Computed values

formula; system; method; remark; result
CC(C)O adsorbed on the Ru(10-15) surface; -; rev-vdW-DF2; this method missed its lab check; formation energy relative to CH4(g), H2O(g) and H2(g) 3.73 eV
Rh(CH2CHCHCH2)Cp adsorbed on Rh(111); -; RPBE//rev-vdW-DF2; "the same calculation in rev-vdW-DF2 missed its lab check; some starts fell apart, so it may be short-lived"; "formation energy (against Rh(CH2CHCHCH2)Cp(g)) -0.57 eV; formation energy w.r.t. Rh(s) + CH4(g) + H2(g) 11.21 eV"
cyclo-C(C)CCHCHCH/NiSi(111) (Ni/Si termination); -; rev-vdW-DF2; "this method missed its lab check; the surface itself rearranges"; formation energy w.r.t. CH4(g) + H2(g) 7.19 eV
CH3CH2CH2 adsorbed on Al-terminated Al3Ta(110); -; r2SCAN+rVV10//rev-vdW-DF2; the same calculation in rev-vdW-DF2 missed its lab check; formation energy w.r.t. CH4(g) + H2(g) 1.81 eV
SiHCl2 adsorbed on Si-terminated C54-TiSi2(111) precovered with 4.4 CH3CH(CH3)O per nm²; 1.36 nm² cell; r2SCAN+rVV10//rev-vdW-DF2; "the same calculation in rev-vdW-DF2 missed its lab check on clean surfaces; the surface itself rearranges; the layer rearranges into a higher form than its reference, and a lower one may exist; an adsorbed state may be short-lived; the layer has a lower arrangement that the search missed; the search may have missed a lower arrangement of the layer"; "formation energy relative to HCl(g), SiH4(g) and H2(g) -0.99 eV; change in adsorption energy relative to the clean surface (positive = weaker binding) 1.30 eV"
O at an interstitial site in amorphous In-Zn oxide (In:Zn = 1:3 at. ratio); at a site where it rests at charge 0 as a peroxide ion, with O bonded to Zn at 1.94 Å, Zn at 2.09 Å, In at 2.42 Å, and O bonded to Zn at 2.01 Å, In at 2.16 Å, Zn at 2.50 Å, Fermi level at the conduction band minimum, against ½O2; r2SCAN; "a learned potential made the glass; not checked against measurements, and a related check on crystals missed; a single hole may be bound too weakly; one site in one model"; energy of formation for charge state -1 0.49 eV
surface-bound Nb(CH3O) on silicon-terminated NbSi2(10-12); -; r2SCAN+rVV10//rev-vdW-DF2; the same calculation in rev-vdW-DF2 missed its lab check; E_form using solid Nb and CH4, H2O and H2 gases as references -0.62 eV
Ta((CH3)3CN)(NH) adsorbed on N-terminated ε-TaN(10-11); -; r2SCAN+rVV10//rev-vdW-DF2; the same calculation in rev-vdW-DF2 missed its lab check; E_form using solid Ta and CH4, NH3 and H2 gases as references 0.27 eV
TiCpNCl3 adsorbed on N/Ti-terminated TiN(100); -; RPBE//rev-vdW-DF2; the same calculation in rev-vdW-DF2 missed its lab check; formation energy with Ti(s), CH4(g), HCl(g), NH3(g) and H2(g) as reference species 1.37 eV
V_O near the a-HfO2/a-In2O3 interface; 6.5 Å into the amorphous In2O3 from interface 2, site bonded to 4 In, EF at the VBM of amorphous In2O3, vs. O2 molecules; HSE06; "one site in one model; not converged with the cell's size; a lower structure may be missing; not checked against measurements"; formation energy for a defect charge of +2 -1.44 eV
F_O in amorphous In-Ga-Zn-O (In:Ga:Zn = 2:1:2); O site originally coordinated by two Ga (1.82, 1.85 Å) and one Zn (1.98 Å), Fermi level at the CBM, referenced to ½F2 and ½O2; HSE06 (relaxed in HSE06); "a learned potential made the glass; not checked against measurements; one site in one model"; energy of formation for charge state +1 -0.81 eV
substitutional N on the O site in amorphous In-Ga-O (In:Ga = 1:2); O site with Ga–O = 1.84 Å and In–O = 2.11, 2.19 Å before defect formation, EF = E_CBM, chemical potentials from ½N2 and ½O2; HSE06; "a learned potential made the glass; not checked against measurements, and a related check on crystals missed; one site in one model"; energy of formation for charge state -1 3.53 eV
nitrogen-on-oxygen substitutional defect in InGaZnO4 (amorphous); O site originally coordinated by two Ga (1.84, 1.88 Å) and one Zn (2.03 Å), Fermi level at the CBM, referenced to ½N2 and ½O2; HSE06 (relaxed in HSE06); "a learned potential made the glass; not checked against measurements, and a related check on crystals missed; one site in one model"; "energy of formation for charge state +1 5.71 eV; energy of formation for charge state 0 4.82 eV; energy of formation for charge state -1 3.85 eV"
interstitial F in amorphous In-Ga oxide (In:Ga = 2:1); at a site where it rests at charge -1 as a fluoride ion, with F bonded to In at 2.21 Å, In at 2.22 Å, In at 2.65 Å, Fermi level at the conduction band minimum, against ½F2; HSE06; "a learned potential made the glass; not checked against measurements; one site in one model; includes a lasting rearrangement of the glass"; energy of formation for charge state -1 -3.15 eV
an O vacancy near the interface of SiO2 on Si0.75Ge0.25(110) strained to Si; 2.6 Å into the amorphous SiO2 from interface 2, at a site bonded to 2 Si, Fermi level at the VBM of Si0.75Ge0.25, against O2 molecules; r2SCAN; "one site in one model; probably a metastable form; not checked against measurements"; "formation energy for a defect charge of +2 6.79 eV; formation energy for a defect charge of +1 7.28 eV"
CH3CO adsorbed on the Ir(111) surface; -; r2SCAN+rVV10//rev-vdW-DF2; the same calculation in rev-vdW-DF2 missed its lab check; formation energy relative to CH4(g), H2O(g) and H2(g) 1.37 eV
F_O in amorphous In-Ga-Zn-O (In:Ga:Zn = 1:3:6); at an O site originally bonded to In at 2.12 Å, Zn at 2.15 Å, In at 2.29 Å, In at 2.41 Å, Fermi level at the conduction band minimum, against ½F2 and ½O2; HSE06; "a learned potential made the glass; not checked against measurements; one site in one model"; "energy of formation for charge state +1 -1.15 eV; energy of formation for charge state -1 -0.56 eV"
nitrogen-on-oxygen substitutional defect in In2O3 (amorphous); O site, pre-defect bonds to In of 2.04/2.05/2.10 Å, EF = EC, vs. ½N2 and ½O2; DD-PBE0; "a learned potential made the glass; not checked against measurements, and a related check on crystals missed; one site in one model; may include the glass's own relaxation"; "energy of formation for charge state +1 4.61 eV; energy of formation for charge state -1 3.91 eV"
surface-bound CH3CH2CH2C on aluminum-terminated Al3Ti(110); -; RPBE//rev-vdW-DF2; the same calculation in rev-vdW-DF2 missed its lab check; formation energy w.r.t. CH4(g) + H2(g) 4.23 eV
CH3NH adsorbed on the Mo(321) surface; -; optB88-vdW//rev-vdW-DF2; the same calculation in rev-vdW-DF2 missed its lab check; formation energy relative to CH4(g), NH3(g) and H2(g) -0.86 eV
oxygen vacancy (V_O) in amorphous indium gallium zinc oxide with In:Ga:Zn = 3:2:1; mean over 4 sites with 1 In + 1 Ga + 1 Zn around the O site, Fermi level at the conduction band minimum, against ½O2; HSE06; "a learned potential made the glass; not checked against measurements; some of its traps are shallow in r2SCAN, and may ionise in a larger cell"; energy of formation for charge state 0 3.54 eV
F at an interstitial site in amorphous In-Zn oxide (In:Zn = 5:1 at. ratio); fluoride site at q = -1, bond lengths F–Zn 1.94 Å and F–In 2.15 Å, EF at the CBM, referenced to ½F2; HSE06 (relaxed in HSE06); "a learned potential made the glass; not checked against measurements; one site in one model"; energy of formation for charge state -1 -2.81 eV
CH3C(O)CC(CH3)O(ads) on NiAl(110) with Al/Ni termination; -; r2SCAN+rVV10//rev-vdW-DF2; the same calculation in rev-vdW-DF2 missed its lab check; formation energy relative to CH4(g), H2O(g) and H2(g) 4.87 eV
CH3CC adsorbed on Si-terminated NiSi2(111); -; rev-vdW-DF2; this method missed its lab check; formation energy w.r.t. CH4(g) + H2(g) 4.06 eV
O2 interstitial in amorphous Ga-Zn oxide with a cation ratio of Ga:Zn = 2:1; at a void-edge site hosting molecular O2 (S = 1) at q = 0, neither O coordinated to a metal, EF = EC, O2 gas reference; HSE06; "a learned potential made the glass; not checked against measurements, and a related check on crystals missed; without dispersion; one site in one model"; "energy of formation for charge state 0 0.40 eV; energy of formation for charge state -1 -0.12 eV; energy of formation for charge state -2 -0.82 eV"
interstitial F in amorphous In-Ga-Zn oxide (In:Ga:Zn = 1:2:1); at a site where it rests at charge -1 as a fluoride ion, with F bonded to Ga at 1.91 Å, Fermi level at the conduction band minimum, against ½F2; DD-PBE0; "a learned potential made the glass; not checked against measurements; one site in one model"; energy of formation for charge state -1 -3.68 eV
SiHN(CH3)2 adsorbed on the W(110) surface; -; RPBE//rev-vdW-DF2; the same calculation in rev-vdW-DF2 missed its lab check; formation energy relative to CH4(g), NH3(g), SiH4(g) and H2(g) 0.81 eV
CH3N(CH2)CH3 adsorbed on the Ni(111) surface; -; RPBE//rev-vdW-DF2; the same calculation in rev-vdW-DF2 missed its lab check; formation energy relative to CH4(g), NH3(g) and H2(g) 3.81 eV
an interstitial N2 molecule in amorphous In-Ga-Zn oxide (In:Ga:Zn = 1:3:2); at a site beside a void where it rests at charge 0 as an N2 molecule, with N bonded to Zn at 2.29 Å, and N bonded to no metal, Fermi level at the conduction band minimum, against N2 gas; DD-PBE0; "a learned potential made the glass; not checked against measurements; without dispersion; one site in one model"; energy of formation for charge state 0 1.90 eV
CH2CHC adsorbed on Si-terminated PtSi(011) (axes b < a < c); -; optB88-vdW//rev-vdW-DF2; the same calculation in rev-vdW-DF2 missed its lab check; formation energy w.r.t. CH4(g) + H2(g) 3.72 eV
CHCCHCHCC adsorbed on Si-terminated IrSi(011) (axes b < a < c); -; optB88-vdW//rev-vdW-DF2; the same calculation in rev-vdW-DF2 missed its lab check; formation energy w.r.t. CH4(g) + H2(g) 8.72 eV
intact H2 molecule in the interstitial space of amorphous In–Ga–Zn oxide (In/Ga/Zn = 4/2/3); mean of sites neighboring voids, εF at the CBM, chemical potential set by H2 gas; HSE06 (relaxed in HSE06); "a learned potential made the glass; not checked against measurements"; defect formation energy for undissociated H2 at charge 0 0.29 eV